Ba2ScPbO6 in Fm-3m, neutral Ba vacancy, 30-atom cell, from the pure elements by PET-MAD-S 1.6 (machine-learned potential) -> defect formation energy 10.45 eV
Na₃LiWO₅ in P1̄, no. 2, (010) face, 11.4 Å film by GAM (remark: doubtful: it includes the strain energy of another functional's geometry) -> surface energy σ 0.73 J m-2
Ga4Al3P3As4 in R3m by mBEEF -> calculated largest energy gap near the Fermi level 1.632 eV, calculated occupied-unoccupied gap 1.632 eV
CaIr₂B₂ in Fddd, no. 70 by rMS-RPBEl (remark: doubtful: it includes the strain energy of another functional's geometry) -> formation energy per atom -0.60 eV/atom
Sn6TeSe3S4 in P1 by DFT-r2SCAN (remark: doubtful: it includes the strain energy of another functional's geometry) -> formation energy per atom -0.36 eV/atom
Zr₁₀Si₇ in P3̄1m, no. 162, V_Zr[0] (site 1 of 3), 34-atom cell by DFT-r2SCAN -> average outward relaxation of the first-neighbor shell around the defect 0.011 Å, greatest distance moved by any host atom 0.189 Å
Na₂ZnPH in P2₁/m, no. 11, (100) face, 6.0 Å film by HISS (remark: doubtful: it includes the strain energy of another functional's geometry) -> surface energy σ 0.29 J m-2
MgYPd₅P₂ in P4/mmm, no. 123, V_Pd[0] (14-fold site), 36-atom cell, from the pure elements by SevenNet-0 (machine-learned potential) -> defect formation energy 1.10 eV
CoSeBr in C2/m, no. 12, sheet, 1 layer by DFT-HSE06 -> VBM depth below vacuum 6.54 eV
nickel(IV) oxide in R3̄m, no. 166, sheet, 4 layers by rVV10 (remark: doubtful: two programs disagree under rVV10) -> harmonic average of the effective mass of holes over crystal directions 3.006 m_0
HfP₂S₆ in Fdd2, no. 43, As_P, 1 in 8 by PET-MAD-S 1.6 (machine-learned potential) -> ΔE_sub 1.04 eV
WRh3 in P63/mmc by revTPSS -> average DOS within approximately ±0.4 eV of the Fermi level 0.706 states/eV per atom
Y₂PtIn in P4/mmm, no. 123, (110) face, 12.5 Å film by DFT-r2SCAN -> average DOS within approximately ±0.2 eV of the Fermi level 0.669 states/eV per atom
HfTiNbMn₃ in I4/mmm, no. 139 by BEEF-vdW -> average DOS within approximately ±0.4 eV of the Fermi level 0.993 states/eV per atom, spin polarisation near the Fermi level -35.83 %, maximum local spin moment 0.890 μ_B
KBH4 in P42/nmc, (001) surface, 9.8 Å film by HISS -> VBM depth below vacuum 8.11 eV
zinc-blende BeSe in F-43m, Bi substituting for Be, 1 in 27 by DFT-HSE06 -> calculated largest energy gap near the Fermi level 1.814 eV, calculated occupied-unoccupied gap 0.000 eV [lab value: undoped BeSe (adamantine, F-43m): band gap 4.3 eV (300 K)]
Cd₂GeSiP₄ in I4̄, no. 82 by DFT-HSE06 -> calculated largest energy gap near the Fermi level 2.082 eV, calculated occupied-unoccupied gap 2.082 eV
Ru₅GeSi₄ in P4/mmm, no. 123, (110) face, 4.1 Å film by DFT-PBEsol -> average DOS within approximately ±0.2 eV of the Fermi level 0.815 states/eV per atom
L12 Pt₃Sn in Pm3̄m, no. 221, (311) face, 6.0 Å film by DFT-PBEsol -> E_vac − EF 4.98 eV
LaMnF₅ in C2/c, no. 15, V_F[0] (next to 1 La and 1 Mn), 28-atom cell by HSE12 (remark: not the ground state) -> calculated largest energy gap near the Fermi level 3.344 eV, calculated occupied-unoccupied gap 1.614 eV, maximum local spin moment 4.452 μ_B
tristrontium tungstate in R3̄, no. 148, Ta_W (site 1 of 2), 1 in 4 by HLE17 -> total spin moment per cell 1 μ_B, maximum local spin moment 0.111 μ_B
CaFe₂SiP in I4mm, no. 107, (100) face, 5.8 Å film by PET-OMat-S (machine-learned potential) -> surface energy σ 1.72 J m-2
CoPdSb₂ in P3̄m1, no. 164 by r2SCAN+rVV10 -> atomic volume 18.2 Å3/atom
Y₂Pd₅Cu₅ in Pmmm, no. 47, Ni_Pd (next to 4 Cu, 5 Pd and 3 Y), 1 in 10 by DFT-PBEsol -> ΔE_sub 0.59 eV